Calculated properties

formula  space group  system  method  result
cubic Cu  Fm-3m  Ag solute atom at the (100) surface, unreconstructed, with the step along [011], on the vicinal (9 -1 1) surface with terraces 11.4 Å wide, one Ag per 7.6 Å of step, with Ag in place of a step-edge Cu atom  GGA-PBEsol  height relative to the unrelaxed step edge 0.19 Å; lateral offset from the unrelaxed step edge toward the lower terrace -0.01 Å; nearest Ag–Cu separation 2.59 Å
cubic Ni  Fm-3m  Ag solute atom at the (111) surface, unreconstructed, with the A step (close-packed, with a square microfacet), on the vicinal (557) surface with terraces 12.0 Å wide, one Ag per 7.3 Å of step, with Ag in place of a step-edge Ni atom  GGA-PBEsol  height relative to the unrelaxed step edge 0.22 Å; lateral offset from the unrelaxed step edge toward the lower terrace 0.15 Å; nearest Ag–Ni separation 2.55 Å
hexagonal Ru  P6_3/mmc  Si solute atom at the (0001) surface, unreconstructed, with the A step (close-packed, with a square microfacet), on the vicinal (01-19) surface with terraces 10.5 Å wide on average, between A and B steps in turn, one Si per 8.1 Å of step, with Si in place of a top-layer Ru atom at the step's foot  GGA-PBEsol  height relative to the unrelaxed step edge -2.10 Å; lateral offset from the unrelaxed step edge toward the lower terrace 1.57 Å; nearest Si–Ru separation 2.55 Å